With MACE-MPA-0 (machine-learned potential), we obtain for Mn3Co3AsSb2 (space group P-62m) a G_VRH of 43.96 GPa, an E_VRH of 116.5 GPa, an elastic stiffness constant C11 of 168.9 GPa, an elastic stiffness constant C12 of 85.36 GPa, an elastic stiffness constant C13 of 81.03 GPa and an elastic stiffness constant C33 of 165.3 GPa.